Relaxed structures from a DFT study of the etch step (*O)2Si(OH)2 + H2O(g) → (*O)Si(OH)3 + *OH (H2O breaking the Si-O back bond, with a neighbouring group of the surface as the proton's relay) on amorphous SiO2 with 4.1 OH per nm²

They can include metastable forms and reference structures, such as a clean host or a free molecule. Learned potentials proposed many of the starting structures, and made any amorphous part.

A slab (H14O61Si29), relaxed in r2SCAN+rVV10 with the first 34 atoms held:
104
Lattice="12.0481 0 0 -0.1842 12.0409 0 0 0 25" pbc="T T F"
H 6.495 8.504 6
H 1.397 2.37 6.221
H 5.891 4.253 6.189
H 11.44 11.547 6.235
O 0.269 11.591 6.618
O 0.771 2.226 6.933
O 8.161 3.645 7.092
H 10.633 4.226 7.212
Si 6.606 3.958 7.436
Si 6.571 8.685 7.449
Si 0.771 0.764 7.654
O 7.192 10.182 7.744
H 2.94 4.14 7.884
Si 9.444 3.98 8.027
O 5.941 2.668 8.148
O 7.549 7.546 8.092
O 5.076 8.57 8.086
O 2.237 0.405 8.21
O 6.488 5.182 8.481
O 9.145 0.083 8.704
O 11.695 0.874 8.784
O 9.067 5.368 8.81
O 3.884 10.753 8.875
O 9.703 2.679 8.951
Si 7.654 6.183 8.968
Si 7.948 10.878 9.001
Si 3.326 0.06 9.347
Si 10.2 1.178 9.301
Si 4.285 9.267 9.312
O 8.806 9.659 9.647
O 2.968 8.441 9.835
O 6.863 11.426 10.101
O 5.329 9.28 10.562
O 2.308 11.819 10.685
Si 3.013 4.304 9.334
O 3.006 5.897 9.482
O 4.471 1.165 9.66
Si 5.36 2.517 9.664
O 4.386 3.752 9.986
O 1.809 3.6 10.161
O 7.266 6.503 10.483
Si 2.832 7.03 10.591
O 6.535 2.626 10.795
O 10.347 1.111 10.901
Si 9.176 9.466 11.226
O 1.384 6.798 11.291
O 11.721 3.301 11.528
O 10.658 9.987 11.525
O 4.113 7.049 11.6
Si 1.29 3.327 11.674
O 8.983 7.949 11.739
Si 7.105 11.513 11.707
O 9.046 3.223 11.772
Si 10.459 2.379 11.907
Si 7.643 7.058 11.94
Si 4.976 8.398 11.929
O 8 0.879 12.014
Si 7.614 2.44 11.989
Si 1.995 0.288 12.136
O 8.141 10.349 12.105
O 1.93 1.923 12.215
O 0.313 11.796 12.347
O 6.401 7.915 12.547
H 8.565 5.143 12.639
O 1.655 4.591 12.653
O 5.871 11.426 12.748
Si 1.137 6.14 12.767
Si 11.419 10.586 12.82
O 7.908 5.795 12.92
O 4.039 9.289 12.888
O 2.745 11.622 13.258
O 10.721 1.856 13.397
O 11.67 6.177 13.379
O 0.241 9.35 13.381
O 7.153 2.806 13.493
O 1.943 7.189 13.721
O 10.355 11.247 13.874
Si 3.387 10.305 13.971
Si 1.17 8.474 14.391
Si 5.95 11.399 14.406
Si 10.321 0.717 14.476
H 8.014 10.536 14.499
H 7.512 5.599 14.601
O 8.769 0.998 14.817
Si 7.438 1.949 14.877
Si 11.226 6.564 14.923
O 2.312 9.502 14.887
O 7.141 10.393 14.885
O 4.566 10.79 14.95
O 6.25 0.852 14.986
O 9.695 7.079 14.975
O 0.147 7.791 15.444
O 7.574 5.624 15.575
O 11.285 0.793 15.766
O 11.422 5.226 15.813
H 7.459 8.861 15.909
H 7.476 3.907 16.007
O 7.499 2.936 16.124
Si 8.538 6.826 16.114
H 11.347 1.62 16.247
O 7.787 8.183 16.519
H 10.967 5.253 16.665
O 9.259 6.243 17.463
H 9.215 6.801 18.241
